First-principles data

formula  space group  case  functional  remark  result  experiment
SrCr$_{2}$O$_{4}$  Pmn2$_{1}$, orthorhombic  -  PBE+U  -  lattice constant a 11.75 Å; lattice constant b 5.223 Å; lattice constant c 5.996 Å  -
SnCO$_{4}$  Cc, monoclinic  (001) in-plane biaxial strain of -1%  PBEsol  -  energy relative to the unstrained cell 1.038 meV/atom; mean in-plane stress, positive in tension -1.045 GPa  -
In$_{2}$Al$_{8}$P$_{5}$Sb$_{5}$  Cm, monoclinic  -  r2SCAN  -  lattice constant a 21.73 Å; lattice constant b 4.161 Å; lattice constant c 11.76 Å; density 3.925 g/cm³; mean distance to the nearest neighbour 2.472 Å; β of the conventional cell 105.8 °  -
Zr$_{3}$HfO$_{8}$  Pmm2, orthorhombic  [100] axis strained uniaxially by -1.5%  PBEsol  -  longest distance from Hf to its first shell of neighbours 2.069 Å; mean transverse strain 0.523 %  -
Sn$_{3}$SeTe$_{2}$  P$\bar{3}$m1, trigonal  under biaxial strain of +2.4% in the (0001) plane, other dimensions fixed  PBE  -  lowest optical phonon at the zone centre (negative if imaginary) -55.10 cm⁻¹  -
PdSe  P4$_{2}$/m, tetragonal  -  PBE  -  formation energy -0.33 eV per atom  -
Co$_{3}$PdGe$_{4}$  Pm, monoclinic  -  PBE  -  formation energy -0.18 eV per atom  -
GeSi$_{2}$  C2/m, monoclinic  (001) in-plane biaxial strain of +3%  GFN1-xTB (tight binding)  -  volume 23.6 Å³ per atom  -
ScMoGa$_{2}$  Pmm2, orthorhombic  -  PET-OMAD-S (machine-learned potential)  -  lowest optical phonon at the zone centre (negative if imaginary) 29.70 cm⁻¹  -
Hg$_{2}$STe  P3m1, trigonal  [0001] axis strained uniaxially by +2%  PBE  -  volume 32.5 Å³ per atom  -
Ga$_{2}$PSb  R3m, rhombohedral  under an applied pressure of 8 GPa  PBEsol  without LO-TO splitting  highest zone-center phonon frequency 385 cm⁻¹  -
KCrF3  C2/m  -0.8% biaxial strain in the (001) plane  PET-OMat-S (machine-learned potential)  -  energy relative to the unstrained cell 0.665 meV/atom; mean in-plane stress, positive in tension -0.874 GPa  -
SnSiO4  Cmmm  on the lattice of TiSiO4  MS2  -  calculated band gap 3.24 eV  -
Ga$_{2}$SeS  -  two-dimensional (2D) nanosheet  revPBE+D3(BJ)  doubtful  electron affinity 3.66 eV  -
wurtzite AlAs  P63mc  +2% biaxial strain in the (0001) plane  PBE  -  lattice constant a 4.125 Å; lattice constant c 6.590 Å; density 3.485 g/cm³; mean distance to the nearest neighbour 2.494 Å; shortest distance from As to its first shell of neighbours 2.494 Å; longest distance from As to its first shell of neighbours 2.512 Å  unstrained AlAs (F-43m): density = 3.79 g/cm³ (298 K)
Cd$_{2}$Br$_{3}$I  P$\bar{6}$m2, hexagonal  -  PET-MAD-S 1.6 (machine-learned potential)  -  lowest optical phonon at the zone centre (negative if imaginary) -34.26 cm⁻¹  -
Bi$_{2}$S$_{3}$  R$\bar{3}$m, rhombohedral  [11$\bar{2}$0] axis strained uniaxially by +1%  LDA  -  calculated smallest direct gap 0.383 eV  Bi2S3 (Pnma): smallest direct gap = 1.7 eV (electrodeposited film)
rock salt CsF  Fm$\bar{3}$m, cubic  -  PBEsol  -  static dielectric constant 10.0  static permittivity = 8.08 (NaCl structure, 300 K)
NaLiClBr  R3m, rhombohedral  -  PBE  -  static dielectric constant 12.5  -
CaMnO3  R-3  -  PBEsol  -  net magnetic moment 0.00 μB per atom  -
W$_{2}$Al  P4$_{2}$/mnm, tetragonal  (110) in-plane biaxial strain of +0.5%  PBE  -  volume 15.5 Å³ per atom  -
SrTi$_{3}$O$_{6}$  R32, rhombohedral  -  MACE-MPA-0 (machine-learned potential)  -  formation energy -2.98 eV per atom  -
W3MoO12  P4/mmm  +2% biaxial strain in the (110) plane  LDA  -  strain normal to the (110) plane -1.567 %  -
Ti$_{3}$InN$_{4}$  Pm$\bar{3}$m, cubic  -  PET-OMAD-S (machine-learned potential)  -  volume 10.2 Å³ per atom  -